Calculated properties

DFT (r2SCAN) predicts that Ba<sub>3</sub>WO<sub>5</sub>Cl<sub>2</sub> (Cmcm) has a ⟨q<sub>Bader</sub>⟩(Ba) of 1.62 e, a ⟨q<sub>Bader</sub>⟩(W) of 2.99 e, a ⟨q<sub>Bader</sub>⟩(O) of -1.24 e and a ⟨q<sub>Bader</sub>⟩(Cl) of -0.83 e.
r²SCAN+U+rVV10 predicts that FeP<sub>5</sub>O<sub>15</sub> (P2<sub>1</sub>/m) has a ⟨q<sub>Bader</sub>⟩(Fe) of 2.10 e, a ⟨q<sub>Bader</sub>⟩(P) of 3.88 e and a ⟨q<sub>Bader</sub>⟩(O) of -1.43 e.
r²SCAN+rVV10 predicts that CsYSnTe3 (P21/m) has a ⟨q<sub>Bader</sub>⟩(Cs) of 0.78 e, a ⟨q<sub>Bader</sub>⟩(Y) of 1.87 e, a ⟨q<sub>Bader</sub>⟩(Sn) of 0.51 e and a ⟨q<sub>Bader</sub>⟩(Te) of -1.05 e.
DFT (r2SCAN) gives HfRuAl<sub>5</sub> (P4/mmm) a ⟨q<sub>Bader</sub>⟩(Hf) of 0.98 e, a ⟨q<sub>Bader</sub>⟩(Ru) of -4.63 e and a ⟨q<sub>Bader</sub>⟩(Al) of 0.73 e.
DFT (r2SCAN) predicts that YAu<sub>3</sub>Zn<sub>2</sub> (P6<sub>3</sub>/mmc) has a ⟨q<sub>Bader</sub>⟩(Y) of 1.85 e, a ⟨q<sub>Bader</sub>⟩(Au) of -0.90 e and a ⟨q<sub>Bader</sub>⟩(Zn) of 0.42 e.
DFT (r2SCAN) predicts that FeRh2Se4 (Cm) has a ⟨q<sub>Bader</sub>⟩(Fe) of 0.94 e, a ⟨q<sub>Bader</sub>⟩(Rh) of 0.29 e and a ⟨q<sub>Bader</sub>⟩(Se) of -0.38 e.
DFT (r2SCAN) predicts that CaRh<sub>5</sub>Sb<sub>2</sub> (Immm) has a ⟨q<sub>Bader</sub>⟩(Ca) of 1.43 e, a ⟨q<sub>Bader</sub>⟩(Rh) of -0.45 e and a ⟨q<sub>Bader</sub>⟩(Sb) of 0.40 e.
DFT (r2SCAN) gives Sc<sub>9</sub>C<sub>2</sub>Bi<sub>3</sub> (P-3m1) a ⟨q<sub>Bader</sub>⟩(Sc) of 1.23 e, a ⟨q<sub>Bader</sub>⟩(C) of -2.42 e and a ⟨q<sub>Bader</sub>⟩(Bi) of -2.07 e.
DFT (r2SCAN) predicts that Ba<sub>8</sub>Y<sub>3</sub>Pt<sub>4</sub>O<sub>18</sub> (Pm-3m) has a ⟨q<sub>Bader</sub>⟩(Ba) of 1.55 e, a ⟨q<sub>Bader</sub>⟩(Y) of 2.16 e, a ⟨q<sub>Bader</sub>⟩(Pt) of 0.98 e and a ⟨q<sub>Bader</sub>⟩(O) of -1.27 e.
r²SCAN+rVV10 predicts that C24H34O6 (C2) has a ⟨q<sub>Bader</sub>⟩(C) of 0.24 e, a ⟨q<sub>Bader</sub>⟩(H) of 0.03 e and a ⟨q<sub>Bader</sub>⟩(O) of -1.15 e.
DFT (r2SCAN) predicts that Sc<sub>4</sub>AsTeSe<sub>2</sub> (P2/m) has a ⟨q<sub>Bader</sub>⟩(Sc) of 1.59 e, a ⟨q<sub>Bader</sub>⟩(As) of -1.90 e, a ⟨q<sub>Bader</sub>⟩(Te) of -1.36 e and a ⟨q<sub>Bader</sub>⟩(Se) of -1.55 e.
DFT (r2SCAN) gives Pb4ZrSb3O13 (R3m) a ⟨q<sub>Bader</sub>⟩(Pb) of 1.30 e, a ⟨q<sub>Bader</sub>⟩(Zr) of 2.69 e, a ⟨q<sub>Bader</sub>⟩(Sb) of 3.03 e and a ⟨q<sub>Bader</sub>⟩(O) of -1.31 e.
DFT (r2SCAN) gives Rh<sub>5</sub>PdAl<sub>6</sub> (Immm) a ⟨q<sub>Bader</sub>⟩(Rh) of -2.13 e, a ⟨q<sub>Bader</sub>⟩(Pd) of -1.67 e and a ⟨q<sub>Bader</sub>⟩(Al) of 2.05 e.
DFT (r2SCAN) predicts that Ce5P4S (Immm) has a ⟨q<sub>Bader</sub>⟩(Ce) of 1.67 e, a ⟨q<sub>Bader</sub>⟩(P) of -1.73 e and a ⟨q<sub>Bader</sub>⟩(S) of -1.42 e.
r²SCAN+rVV10 gives C<sub>15</sub>H<sub>7</sub>FO<sub>2</sub> (P-1) a ⟨q<sub>Bader</sub>⟩(C) of 0.16 e, a ⟨q<sub>Bader</sub>⟩(H) of 0.09 e, a ⟨q<sub>Bader</sub>⟩(O) of -1.18 e and a ⟨q<sub>Bader</sub>⟩(F) of -0.69 e.
DFT (r2SCAN) gives HfPd<sub>6</sub>Sb (P4/mmm) a ⟨q<sub>Bader</sub>⟩(Hf) of 1.85 e, a ⟨q<sub>Bader</sub>⟩(Pd) of -0.40 e and a ⟨q<sub>Bader</sub>⟩(Sb) of 0.55 e.
DFT (r2SCAN) gives ScHfAu (P4mm) a ⟨q<sub>Bader</sub>⟩(Sc) of 1.50 e, a ⟨q<sub>Bader</sub>⟩(Hf) of 0.28 e and a ⟨q<sub>Bader</sub>⟩(Au) of -1.70 e.
r²SCAN+rVV10 predicts that Zn2I3Br (Pmm2) has a ⟨q<sub>Bader</sub>⟩(Zn) of 0.87 e, a ⟨q<sub>Bader</sub>⟩(I) of -0.40 e and a ⟨q<sub>Bader</sub>⟩(Br) of -0.53 e.
DFT (r2SCAN) gives CaMg<sub>2</sub>WO<sub>6</sub> (R3) a ⟨q<sub>Bader</sub>⟩(Ca) of 1.60 e, a ⟨q<sub>Bader</sub>⟩(Mg) of 1.76 e, a ⟨q<sub>Bader</sub>⟩(W) of 3.15 e and a ⟨q<sub>Bader</sub>⟩(O) of -1.38 e.
r²SCAN+rVV10 predicts that C<sub>16</sub>H<sub>20</sub>N<sub>2</sub> (P2<sub>1</sub>/c) has a ⟨q<sub>Bader</sub>⟩(C) of 0.12 e, a ⟨q<sub>Bader</sub>⟩(H) of 0.03 e and a ⟨q<sub>Bader</sub>⟩(N) of -1.27 e.
DFT (r2SCAN) predicts that LaY (Pmmn) has a ⟨q<sub>Bader</sub>⟩(La) of -0.06 e and a ⟨q<sub>Bader</sub>⟩(Y) of 0.06 e.
DFT (r2SCAN) predicts that Ac<sub>3</sub>AuO<sub>6</sub> (P2/m) has a ⟨q<sub>Bader</sub>⟩(Au) of 1.04 e, a ⟨q<sub>Bader</sub>⟩(Ac) of 2.25 e and a ⟨q<sub>Bader</sub>⟩(O) of -1.30 e.
DFT (r2SCAN) gives Y<sub>3</sub>Cu<sub>4</sub>Ga<sub>4</sub> (Immm) a ⟨q<sub>Bader</sub>⟩(Y) of 1.66 e, a ⟨q<sub>Bader</sub>⟩(Cu) of -0.50 e and a ⟨q<sub>Bader</sub>⟩(Ga) of -0.74 e.
DFT (r2SCAN) gives Ti<sub>8</sub>C<sub>4</sub>O<sub>3</sub> (C2/m) a ⟨q<sub>Bader</sub>⟩(Ti) of 1.57 e, a ⟨q<sub>Bader</sub>⟩(C) of -2.04 e and a ⟨q<sub>Bader</sub>⟩(O) of -1.47 e.